Simulation summary

Calculations on the (100) surface plane of BaLaCuS3 (space group Pnma) with r2SCAN+rVV10 (remark: about 0.5 eV more on a face of like energy) yield an electron affinity at the semilocal level of 3.14 eV and an ionization potential (semilocal DFT) of 4.36 eV.

Calculations on La3Ni3Al (space group Cmcm) with DFT (r2SCAN) yield a theoretical density of 6.84 g/cm^3, a formation energy with respect to competing phases of 14 meV atom⁻¹, an E_coh of 4.56 eV per atom and a DOS at the Fermi level of 0.80 per eV per atom.

Calculations on the (010) surface plane of alpha-cesium molybdate (space group Pnma) with r2SCAN+rVV10 yield a surface energy γ of 0.33 J/m².

With DFT (r2SCAN), we obtain for La3HgN (space group C2/m) a heat of formation of -0.94 eV per atom.

Calculations on CsLuHgTe3 (space group Cmcm) with the study of doping limits (r2SCAN+rVV10, against HSE06's band edges) yield an E_CBM − E_pin for n-type doping of 0.52 eV and a lowest Fermi level attainable by p-type doping, referenced to the VBM of -0.42 eV.

Calculations on barite-type barium manganate with hybrid DFT (HSE06) (remark: the magnetic order is undecided) yield a maximum on-site magnetic moment of 0.79 μ_B, a volume magnetization μ_0M of 0.13 T and a FM stabilisation energy against the most favourable competing order of 0.0 meV per magnetic atom.

With DFT (r2SCAN), we obtain for Ta4FeCu (space group P4/mcc) a bulk elastic modulus of 212 GPa.

Calculations on Bi3AlO6 (space group Cmc2_1) with r2SCAN+rVV10 yield a total magnetic moment per atom of 0.00 μ_B/atom.

With DFT (r2SCAN), we obtain for the (101) surface of HfNiAu (space group Pnma) (no spin) a surface energy γ of 1.72 J/m².

With DFT (r2SCAN), we obtain for Fe2CoGe (space group Pmmn) an atomic volume of 12.1 Å³/atom.

Calculations on Sc3Ti4N8 (space group C2/m) with DFT (r2SCAN) yield an atomic volume of 10.7 Å³/atom.

Calculations on Tm6Cu2Al (space group Immm) with r2SCAN+rVV10 yield a shear modulus of 30 GPa and a Young modulus of 79 GPa.

Calculations on Pb2IBrF2 (space group P4mm) with G0W0@r2SCAN yield a computed G0W0 band gap of 3.81 eV.

With DFT (r2SCAN), we obtain for TaMoBC (space group Cmcm) a theoretical density of 11.60 g/cm^3, an E_coh of 7.48 eV per atom and a DOS at the Fermi level of 0.215 per eV per atom.

With DFT (r2SCAN), we obtain for Fe3Rh4Si (space group R-3m) a heat of formation of -0.41 eV per atom.

Calculations on a Ga interstitial defect (Ga_i) in Zr5C3N2 (space group R-3m) with DFT (r2SCAN) yield a single-atom gallium binding energy in the host of -6.94 eV, a volume change on inserting one Ga atom of 17.1 Å3 and a Δμ_tot of the cell upon incorporation of a single Ga atom of 0.00 μ_B.

With r2SCAN+rVV10, we obtain for ε-Cu3Sn (space group Pmmn) a crystal elongation from the Wulff construction of 1.09, a flatness of the equilibrium crystal habit of 1.03, a Wulff area ratio A_{hkl}/A_total for the dominant form of 25 %, a mean specific surface energy of the Wulff polyhedron of 1.275 J/m², a 5 nm particle formation energy of 0.151 eV per atom and a sphericity Ψ of the equilibrium particle shape of 0.94.

With band alignment in G0W0 (on r2SCAN's bands), we obtain for the (001) surface plane of calcium ferrite-type CaAl2O4 (space group Pnma) (remark: about 2.4 eV less on a face of like energy) an IP (G0W0) of 8.67 eV and a G0W0 electron affinity of the most stable surface of 0.28 eV.

With r2SCAN+rVV10, we obtain for the (11-1) surface of SiBr2Cl2 (space group C2/c) a surface energy γ of 0.09 J/m².

Calculations on InZr2Te4 (space group P2/m) with DFT (r2SCAN) yield a total magnetic moment per atom of 0.00 μ_B/atom.

Calculations on the (001) surface plane of strontium hafnate (space group Pnma) with the study of adsorption in HSE06 (starting from r2SCAN's structures) yield a hydrogen adsorption energy calculated with the HSE06 hybrid functional of 0.76 eV.

With DFT (r2SCAN), we obtain for calcium ferrate(IV) (space group Pnma) a noncollinear (NCL) energy gain ΔE vs. the lowest collinear (CL) state of 0.0 meV per magnetic atom, an energy lowering due to spin noncollinearity with the structure frozen of 0.0 meV per magnetic atom, an energy gain of noncoplanar order over the lowest coplanar or collinear state of 0.0 meV per magnetic atom, an energy gain ΔE of the lowest spin order identified, collinear or noncollinear, vs. the candidate's own order of 0.0 meV per magnetic atom, a resultant moment per magnetic site with spin orientations relaxed of 3.89 μ_B and a magnetization allowing for noncollinear spins of 0.86 T.

With DFT (r2SCAN), we obtain for the (110) surface of Fe3CoAl4 (space group P4/mmm) a work function φ of 4.64 eV.

With DFT (r2SCAN), we obtain for Mn3Ir5 (space group Cmmm) an atomic volume of 13.8 Å³/atom.

Calculations on the (110) surface of Hf6Co23 (space group Fm-3m) with DFT (r2SCAN) (remark: on the Hf2Co11 side of (110), N next to Co and Hf, H to Co) yield a r2SCAN NH3* dissociation barrier of 0.74 eV, a r2SCAN energy of NH3 fragments coadsorbed on neighboring sites of -2.21 eV and a r²SCAN transition state energy for dissociative chemisorption of NH3 of -0.674 eV.

With DFT (r2SCAN), we obtain for Sr2Pt4SbAs2 (space group I-4m2) an atomic volume of 22.0 Å³/atom.

Calculations on LiMg3Zn (space group Cmcm) with DFT (r2SCAN) yield a total magnetic moment per atom of 0.00 μ_B/atom.

With DFT (r2SCAN), we obtain for Ru36C (space group P-3m1) (no spin) a theoretical density of 12.28 g/cm^3, an E_coh of 6.28 eV per atom and a DOS at the Fermi level of 0.792 per eV per atom.

Calculations on Hf3NbB4 (space group Amm2) with DFT (r2SCAN) yield a heat of formation of -0.79 eV per atom.

Calculations on the (0001) surface plane of tetradymite Bi2Te2S (against: InP) with DFT (r2SCAN) yield an ionization potential (semilocal DFT) of 5.43 eV and an electron affinity at the semilocal level of 4.61 eV.

With r2SCAN+rVV10, we obtain for Sc3CO2 (space group Immm) (remark: 79% if the elements aren't told apart) a Wulff area ratio A_{hkl}/A_total for the dominant form of 50 %.

With the study of a defect (r2SCAN+rVV10, against HSE06's band edges), we obtain for interstitial N in BaGa2Sb2 (space group Pnma) an energy of formation of the defect with the Fermi energy at the gap centre, in the growth limit that favours it of 1.85 eV and an interstitial E_f at E_F = E_g/2 (elemental chemical potential) of 0.73 eV.